Computed values

At the r2SCAN with a full core hole level, an O atom (neighbours Zn at 1.91 Å (which has 4 O), In at 2.09 Å (5 O), In at 2.11 Å (5 O); 2.46 Å from the defect) at an O vacancy (charge 0; the missing O was bonded to 2 In and 1 Ga; nearest metals Ga at 1.5 Å, In at 1.7 Å, In at 2.5 Å, Ga at 2.8 Å and Zn at 3.1 Å) in amorphous In-Ga-Zn-O (In:Ga:Zn = 2:3:1) (convolved with a 1 eV broadening function, energies calibrated on the observed peak of ZnO) (remark: such values missed their lab check; a learned potential made the glass) shows a leading-edge position of the O K-edge XAS at σ_abs = 0.25 Mb of 531.57 eV, an E_centroid (O K-edge XAS, 528–548 eV) of 538.34 eV, a location of the 1st of 5 maxima in the O K-edge absorption cross-section of 533.3 eV, an E_peak (O K-edge XAS, 2nd of 5 peaks) of 537.1 eV, an energy of the 3rd of 5 absorption maxima at the oxygen K edge of 539.7 eV and an energy of the 4th of 5 peaks in the oxygen K-edge X-ray absorption spectrum of 544.6 eV.
At the r2SCAN with half a core hole level, an O atom (neighbours Zn at 1.88 Å (which has 3 O), Ga at 1.90 Å (4 O), Zn at 1.99 Å (4 O), In at 2.21 Å (6 O)) in amorphous InGaZnO4 of low density (5.53 g/cm³) (defect-free, quenched sample 5, 1 eV broadening, energy scale calibrated to ZnO's measured peak) (remark: such values missed their lab check; a learned potential made the glass) shows a leading-edge position of the O K-edge XAS at σ_abs = 0.25 Mb of 532.44 eV, an E_centroid (O K-edge XAS, 528–548 eV) of 539.14 eV, a location of the 1st of 4 maxima in the O K-edge absorption cross-section of 535.1 eV, an E_peak (O K-edge XAS, 2nd of 4 peaks) of 538.3 eV, an energy of the 3rd of 4 absorption maxima at the oxygen K edge of 540.7 eV and an energy of the 4th of 4 peaks in the oxygen K-edge X-ray absorption spectrum of 545.5 eV.
At the r2SCAN with a full core hole level, an O atom (neighbours Ga at 1.89 Å (which has 5 O), In at 2.11 Å (5 O), In at 2.14 Å (5 O), In at 2.36 Å (6 O)) in amorphous In-Ga mixed oxide with a molar In-to-Ga ratio of 1:2 (no defects, quench #4, broadening = 1 eV, energy calibrated to expt. ZnO peak) (remark: such values missed their lab check; a learned potential made the glass) shows a leading-edge position of the O K-edge XAS at σ_abs = 0.25 Mb of 531.84 eV, an E_centroid (O K-edge XAS, 528–548 eV) of 538.78 eV, a location of the 1st of 3 maxima in the O K-edge absorption cross-section of 533.3 eV, an E_peak (O K-edge XAS, 2nd of 3 peaks) of 540.7 eV and an energy of the 3rd of 3 absorption maxima at the oxygen K edge of 545.0 eV.
At the r2SCAN with a full core hole level, an O atom (neighbours Ga at 1.84 Å (which has 4 O), Zn at 1.90 Å (3 O), Zn at 1.95 Å (4 O); 2.86 Å from the defect) at an O vacancy (charge 0; the missing O was bonded to 4 Zn; nearest metals Zn at 1.6 Å, Zn at 1.7 Å, Zn at 1.7 Å, Zn at 2.0 Å and Zn at 3.1 Å) in amorphous Ga-Zn mixed oxide with a molar Ga-to-Zn ratio of 1:5 (convolved with a 1 eV broadening function, energies calibrated on the observed peak of ZnO) (remark: such values missed their lab check; a learned potential made the glass) shows a leading-edge position of the O K-edge XAS at σ_abs = 0.25 Mb of 531.75 eV, an E_centroid (O K-edge XAS, 528–548 eV) of 538.73 eV, a location of the 1st of 2 maxima in the O K-edge absorption cross-section of 536.2 eV and an E_peak (O K-edge XAS, 2nd of 2 peaks) of 543.1 eV.
At the r2SCAN with half a core hole level, an O atom (neighbours Ga at 1.89 Å (which has 4 O), Ga at 1.91 Å (4 O), Ga at 1.92 Å (4 O), Zn at 2.41 Å (4 O)) in amorphous Ga-Zn oxide (Ga:Zn = 2:1) (defect-free, quenched sample 7, 1 eV broadening, energy scale calibrated to ZnO's measured peak) (remark: such values missed their lab check; a learned potential made the glass) shows a leading-edge position of the O K-edge XAS at σ_abs = 0.25 Mb of 533.54 eV, an E_centroid (O K-edge XAS, 528–548 eV) of 539.06 eV, a location of the 1st of 3 maxima in the O K-edge absorption cross-section of 536.0 eV, an E_peak (O K-edge XAS, 2nd of 3 peaks) of 538.2 eV and an energy of the 3rd of 3 absorption maxima at the oxygen K edge of 540.9 eV.
According to r2SCAN with half a core hole, an O atom (neighbours Zn at 2.05 Å (which has 4 O), Zn at 2.08 Å (4 O), In at 2.10 Å (5 O), In at 2.16 Å (4 O); 2.46 Å from the defect) at an O vacancy (charge +2; the missing O was bonded to 3 In and 1 Zn; nearest metals In at 2.5 Å, In at 2.6 Å, Zn at 2.7 Å, In at 2.9 Å and In at 3.4 Å) in amorphous In-Ga-Zn oxide (In:Ga:Zn = 3:1:1) (1 eV broadening, energy scale calibrated to ZnO's measured peak) (remark: such values missed their lab check; a learned potential made the glass) has a leading-edge position of the O K-edge XAS at σ_abs = 0.25 Mb of 531.53 eV, an E_centroid (O K-edge XAS, 528–548 eV) of 538.61 eV, a location of the 1st of 3 maxima in the O K-edge absorption cross-section of 534.2 eV, an E_peak (O K-edge XAS, 2nd of 3 peaks) of 538.0 eV and an energy of the 3rd of 3 absorption maxima at the oxygen K edge of 545.6 eV.
According to r2SCAN with a full core hole, the mean spectrum of 8 random O atoms in amorphous In-Zn mixed oxide with a molar In-to-Zn ratio of 2:1 (no defects, quench #7, broadening = 1 eV, energy calibrated to expt. ZnO peak) (remark: such values missed their lab check; a learned potential made the glass) has a leading-edge position of the O K-edge XAS at σ_abs = 0.25 Mb of 531.49 eV, an E_centroid (O K-edge XAS, 528–548 eV) of 538.28 eV, a location of the 1st of 2 maxima in the O K-edge absorption cross-section of 533.4 eV and an E_peak (O K-edge XAS, 2nd of 2 peaks) of 536.7 eV.
According to r2SCAN with half a core hole, an O atom (neighbours Ga at 1.83 Å (which has 4 O), Zn at 1.96 Å (4 O), In at 2.10 Å (5 O)) in amorphous In-Ga-Zn-O (In:Ga:Zn = 4:2:3) (no defects, quench #6, broadening = 1 eV, energy calibrated to expt. ZnO peak) (remark: such values missed their lab check; a learned potential made the glass) has a leading-edge position of the O K-edge XAS at σ_abs = 0.25 Mb of 531.93 eV, an E_centroid (O K-edge XAS, 528–548 eV) of 538.75 eV, a location of the 1st of 4 maxima in the O K-edge absorption cross-section of 535.3 eV, an E_peak (O K-edge XAS, 2nd of 4 peaks) of 538.2 eV, an energy of the 3rd of 4 absorption maxima at the oxygen K edge of 540.8 eV and an energy of the 4th of 4 peaks in the oxygen K-edge X-ray absorption spectrum of 545.1 eV.
At the r2SCAN with half a core hole level, an O atom (neighbours Ga at 1.84 Å (which has 4 O), Ga at 1.90 Å (5 O), Ga at 1.91 Å (3 O); 2.96 Å from the defect) at an O vacancy (charge 0; the missing O was bonded to 1 In and 2 Ga; nearest metals Ga at 1.3 Å, Ga at 1.7 Å, In at 2.5 Å, Ga at 3.1 Å and Ga at 3.4 Å) in amorphous In-Ga-Zn oxide (In:Ga:Zn = 1:4:1) (1 eV broadening, energy scale calibrated to ZnO's measured peak) (remark: such values missed their lab check; a learned potential made the glass) shows a leading-edge position of the O K-edge XAS at σ_abs = 0.25 Mb of 532.97 eV, an E_centroid (O K-edge XAS, 528–548 eV) of 539.30 eV and an O K-edge XAS peak position (only peak) of 539.2 eV.
At the r2SCAN with a full core hole level, an O atom (neighbours In at 2.13 Å (which has 5 O), In at 2.16 Å (6 O), In at 2.21 Å (6 O), In at 2.35 Å (5 O)) in amorphous In-Ga-Zn-O (In:Ga:Zn = 3:2:1) (no defects, quench #4, broadening = 1 eV, energy calibrated to expt. ZnO peak) (remark: such values missed their lab check; a learned potential made the glass) shows a leading-edge position of the O K-edge XAS at σ_abs = 0.25 Mb of 531.58 eV, an E_centroid (O K-edge XAS, 528–548 eV) of 538.17 eV, a location of the 1st of 3 maxima in the O K-edge absorption cross-section of 533.1 eV, an E_peak (O K-edge XAS, 2nd of 3 peaks) of 536.4 eV and an energy of the 3rd of 3 absorption maxima at the oxygen K edge of 538.5 eV.
According to r2SCAN with a full core hole, an O atom (neighbours Ga at 1.83 Å (which has 4 O), Ga at 1.84 Å (4 O), In at 2.19 Å (6 O)) in amorphous In-Ga mixed oxide with a molar In-to-Ga ratio of 1:5 (no defects, quench #6, broadening = 1 eV, energy calibrated to expt. ZnO peak) (remark: such values missed their lab check; a learned potential made the glass) has a leading-edge position of the O K-edge XAS at σ_abs = 0.25 Mb of 532.56 eV, an E_centroid (O K-edge XAS, 528–548 eV) of 538.61 eV, a location of the 1st of 3 maxima in the O K-edge absorption cross-section of 534.6 eV, an E_peak (O K-edge XAS, 2nd of 3 peaks) of 537.3 eV and an energy of the 3rd of 3 absorption maxima at the oxygen K edge of 545.5 eV.
According to LAK with a full core hole on r2SCAN geometries, an O atom (neighbours Ga at 1.78 Å (which has 4 O), Ga at 1.78 Å (4 O)) in amorphous Ga-Zn oxide (Ga:Zn = 1:1) (defect-free, quenched sample 1, 1 eV broadening, energy scale calibrated to ZnO's measured peak) (remark: such values missed their lab check; a learned potential made the glass) has a leading-edge position of the O K-edge XAS at σ_abs = 0.25 Mb of 531.70 eV, an E_centroid (O K-edge XAS, 528–548 eV) of 538.28 eV and an O K-edge XAS peak position (only peak) of 533.6 eV.
According to LAK with a full core hole on r2SCAN geometries, the mean spectrum of 8 random O atoms in amorphous In-Ga-Zn-O (In:Ga:Zn = 1:3:2) (no defects, quench #6, broadening = 1 eV, energy calibrated to expt. ZnO peak) (remark: such values missed their lab check; a learned potential made the glass) has a leading-edge position of the O K-edge XAS at σ_abs = 0.25 Mb of 532.34 eV, an E_centroid (O K-edge XAS, 528–548 eV) of 538.72 eV, a location of the 1st of 2 maxima in the O K-edge absorption cross-section of 534.7 eV and an E_peak (O K-edge XAS, 2nd of 2 peaks) of 545.8 eV.
According to r2SCAN with half a core hole, an O atom (neighbours Zn at 1.96 Å (which has 4 O), Zn at 2.02 Å (4 O), In at 2.24 Å (5 O), In at 2.26 Å (6 O)) in amorphous In-Zn mixed oxide with a molar In-to-Zn ratio of 1:1 (no defects, quench #6, broadening = 1 eV, energy calibrated to expt. ZnO peak) (remark: such values missed their lab check; a learned potential made the glass) has a leading-edge position of the O K-edge XAS at σ_abs = 0.25 Mb of 531.75 eV, an E_centroid (O K-edge XAS, 528–548 eV) of 538.39 eV, a location of the 1st of 3 maxima in the O K-edge absorption cross-section of 534.2 eV, an E_peak (O K-edge XAS, 2nd of 3 peaks) of 536.0 eV and an energy of the 3rd of 3 absorption maxima at the oxygen K edge of 537.9 eV.
At the r2SCAN with a full core hole level, an O atom (neighbours Ga at 1.85 Å (which has 4 O), Ga at 1.95 Å (4 O), Ga at 1.97 Å (4 O); 2.09 Å from the defect) at an O vacancy (charge +2; the missing O was bonded to 2 Ga and 1 Zn; nearest metals Ga at 1.9 Å, Zn at 2.3 Å, Ga at 2.6 Å, Zn at 3.2 Å and Zn at 3.2 Å) in amorphous In-Ga-Zn-O (In:Ga:Zn = 1:2:1) (convolved with a 1 eV broadening function, energies calibrated on the observed peak of ZnO) (remark: such values missed their lab check; a learned potential made the glass) shows a leading-edge position of the O K-edge XAS at σ_abs = 0.25 Mb of 531.99 eV, an E_centroid (O K-edge XAS, 528–548 eV) of 538.63 eV, a location of the 1st of 3 maxima in the O K-edge absorption cross-section of 534.3 eV, an E_peak (O K-edge XAS, 2nd of 3 peaks) of 537.4 eV and an energy of the 3rd of 3 absorption maxima at the oxygen K edge of 541.0 eV.
At the r2SCAN with half a core hole level, the mean spectrum of 64 random O atoms in amorphous In-Ga-Zn-O (In:Ga:Zn = 2:1:1) (defects: none, broadening: 1 eV, energy calibration: ZnO peak (expt.)) (remark: such values missed their lab check; a learned potential made the glass) shows a leading-edge position of the O K-edge XAS at σ_abs = 0.25 Mb of 531.69 eV, an E_centroid (O K-edge XAS, 528–548 eV) of 538.66 eV, a location of the 1st of 2 maxima in the O K-edge absorption cross-section of 534.5 eV and an E_peak (O K-edge XAS, 2nd of 2 peaks) of 538.1 eV.